DFT results

| Compound | Symmetry | Case | Method | Remark | Result |
|---|---|---|---|---|---|
| monoclinic HfO2 | - | lutetium incorporated on the hafnium sublattice, net spin 2 μB at charge +1 and 1 μB at charge 0 | DD-r2SCAN | the same atoms are lower as another defect | mass-weighted atomic displacement between the relaxed +1 and 0 charge states 3.26 amu^½ Å; maximum atomic displacement between charge states +1 and 0 0.16 Å |
| Ti(NH)F2(ads) → TiNF2(ads) + H(ads) on TiN(100) with mixed N/Ti termination | - | - | RPBE//rev-vdW-DF2 | - | barrier height from the adsorbed reactant to the transition state 1.44 eV |
| amorphous SiO2 film surface with an areal OH density of 4.1/nm² | - | tris(acetylacetonato)iridium adsorbed on a full inhibitor layer of (dimethylamino)trimethylsilane (bound by SiMe3(NMe2) + H* → SiC3H9* + C2H7N; 2.8 per nm²), 1.45 nm² cell, gas at 10 Pa | transition-state theory on HSE06-D3(BJ)//r2SCAN+rVV10 | not checked against measurements; crowded by its periodic images; one patch of a glass that a learned potential made; the slab has a lower form; with estimated vibrations | log₁₀ of the equilibrium fractional surface coverage of the undissociated molecule at 250 °C, reactions excluded -6.6 |
| amorphous InGaZnO4 | - | O atom (neighbours Ga at 1.96 Å (which has 6 O), In at 2.10 Å (6 O), In at 2.14 Å (5 O); 2.59 Å from the defect) at interstitial H (charge -1; as H on metal; nearest metals In at 1.8 Å, In at 1.8 Å, Ga at 2.7 Å, Ga at 3.1 Å and In at 3.2 Å) | r²SCAN | not checked against measurements; a learned potential made the glass; usually not the lowest form at this charge; without the cell's charged background, about 0.2 eV higher per unit of positive charge; with the core hole its sign may differ | initial-state O 1s core-level binding energy shift relative to the O average in the defect-free film -0.88 eV; initial-state ΔBE(O 1s) vs. the same atom without the defect -0.32 eV |
| H2 adsorbed on bare β-Ga2O3(010) | - | coverage 0.73 per nm², intact | RPBE-D3//r2SCAN+rVV10 | the surface is metastable, as it has a lower form; at best metastable, as a reacted form is lower in r2SCAN+rVV10 | energy of adsorption, negative when adsorption is favorable -0.15 eV |
| gaseous NbF5(py) | - | py: pyridine | PBE0-D3(BJ) | - | dipole moment 6.82 D; highest occupied molecular orbital (HOMO) energy -8.72 eV; calculated ΔE_HOMO-LUMO 6.15 eV; E_ZPE 270.1 kJ/mol; standard entropy S° at 298 K 462 J/(mol K); strongest IR band position (harmonic) 670 1/cm |
| diamond-cubic Ge | Fd-3m, no. 227 | divacancy, at the measured lattice, charge -1, spin 1/2, about Cs symmetry, nucleus: Ge with 4 Ge at 2.45 to 2.50 Å, 2.5 Å from the atom with the most spin, mean of 2 alike, the lower in isotropic coupling's size of 2 such | r2SCAN on HSE06 geometries | this charge is never the stable one; may be spin-contaminated; the isotropic part lacks core polarization | isotropic ⁷³Ge hyperfine constant -3.62 MHz; ⁷³Ge anisotropic hf coupling A_aniso (A∥ = A_iso + 2A_aniso) -1.06 MHz |
| amorphous InGaO_x (In/Ga = 3/1) | - | Ga atom (bonded to 5 O; 3.83 Å from the defect) at an O vacancy (charge 0; the missing O was bonded to 3 In and 1 Ga; nearest metals Ga at 1.6 Å, In at 1.9 Å, In at 2.4 Å, In at 2.5 Å and In at 3.7 Å) | r²SCAN | not checked against measurements; a learned potential made the glass; with the core hole its sign may differ | initial-state Ga 1s core-level binding energy shift relative to the Ga average in the defect-free film 0.10 eV; initial-state ΔBE(Ga 1s) vs. the same atom without the defect 0.11 eV |
| reaction AlCpCl2* → AlCpCl* + Cl* on Al/Sc-terminated Al3Sc(111) | - | - | RPBE//rev-vdW-DF2 | - | barrier height from the adsorbed reactant to the transition state 0.14 eV; saddle-point energy with respect to the gaseous reactant -0.42 eV |
| ML MoS2 atop polar ML CuInP2S6 | - | 2×2 on 1×1 cells, the polar layer strained to fit, the polar layer's dipole away from MoS2, which lies on its side without the Cu | rev-vdW-DF2 | not checked against measurements | interlayer binding energy 16.55 meV/Å²; interlayer spacing d (between the facing atomic planes) 3.250 Å; electrostatic potential offset of the upper vacuum from the lower vacuum -0.461 V |
| reaction RuO(cod)* → Ru(cod)* + O* on Ru(0001) | - | cod: 1,5-cyclooctadiene | harmonic transition-state theory on r2SCAN+rVV10//rev-vdW-DF2 | the same calculation in rev-vdW-DF2 missed its lab check on barriers | log10 of the forward rate constant in s⁻¹ at 200 °C 9.9; log10 of the forward rate constant in s⁻¹ at 300 °C 10.4; log10 of the forward rate constant in s⁻¹ at 400 °C 10.8; base-10 logarithm of the per-site reverse rate constant in s⁻¹ at 300 °C and unit coverages 8.2 |
| amorphous In-Zn oxide (In:Zn = 1:1) | - | In atom (with a share of the trapped electrons; neighbours O at 2.11, 2.16, 2.16, 2.25 and 2.27 Å; nearest metal In at 2.82 Å; 3.74 Å from the defect) at an O vacancy holding one H (charge -1; as H on metal; the missing O was bonded to 1 In and 3 Zn; nearest metals Zn at 1.8 Å, Zn at 2.1 Å, In at 2.2 Å, Zn at 2.4 Å and Zn at 3.3 Å) | LAK on r2SCAN geometries | such values missed their lab check, which had only other elements; a learned potential made the glass; it may ionize in a larger cell; metals trap two of the electrons, and in HSE06 such forms are almost never as stable as charge +1 | ¹¹⁵In quadrupolar coupling constant C_Q 193 MHz; electric field gradient asymmetry parameter 0.61 |
| gaseous TeH(NHMe) | - | name: hydrido(methylamido)tellurium | ωB97M-V//ωB97X-D3(BJ) | not checked against measurements | vertical IE 8.51 eV; adiabatic ionization energy 7.80 eV; electron affinity (adiabatic, anion in loosely held pieces) 0.52 eV; VDE (anion optimizes to a loose complex of fragments) 2.34 eV |
| HfCl4 on Pt(111) with one fcc-hollow O per four surface Pt atoms in a (2×2) arrangement | - | coverage 0.94 per nm², intact | r2SCAN+rVV10 | a bond of the surface opens | net QTAIM charge of the adsorbate 0.31 e; change in work function on adsorption (ΔΦ) 0.25 eV |
| amorphous InGaO_x (In/Ga = 1/1) | - | O atom (bonded to 2 In and 1 Ga; 3.96 Å from the defect) at interstitial H (charge +1; as a hydroxyl; nearest metals In at 2.6 Å, Ga at 2.8 Å, In at 2.8 Å, Ga at 3.0 Å and Ga at 3.0 Å) | HSE06 on r2SCAN geometries | such values missed their lab check; a learned potential made the glass | C_Q (e²qQ/h) of ¹⁷O 5.56 MHz |
| gaseous SiCpH3 | - | name: (cyclopentadienyl)silane | r2SCAN-D4//ωB97X-D3(BJ) | not checked against measurements | vertical IE 8.33 eV; adiabatic ionization energy 7.99 eV |